Simulation summary

## a-InGaZnO4 (low density, 4.75 g/cc), O atom (bonded to 2 In and 1 Ga; 2.83 Å from the defect) at an O vacancy holding one H (charge +1; as H on metal; the missing O was bonded to 3 In; nearest metals In at 1.9 Å, In at 2.1 Å, In at 2.1 Å, Zn at 3.2 Å and Zn at 3.4 Å)
LAK on r2SCAN geometries results
remark: such values missed their lab check; a learned potential made the glass
nuclear quadrupole coupling constant C_Q of ¹⁷O: 2.70 MHz